First-principles data

Ce2BiO2 (space group I4/mmm), (101) surface, 3.8 Å film by GGA-PBEsol → surface energy 0.91 J/m2
InGa3N4 (space group P3m1), Mn-on-Ga substitution (site 2 of 3), 8.33% Mn by GGA-PBEsol → net spin moment of the cell 4 μB, largest spin moment on one atom 3.465 μB
BaSb2O6 (barium antimonate) (space group P-31m), neutral interstitial H atom, 27-atom cell, from the pure elements by GGA-PBEsol → formation energy 1.06 eV
Cs2GeF6 (space group Fm-3m), (110) surface, 9.7 Å film by GGA-PBE → electron affinity 2.23 eV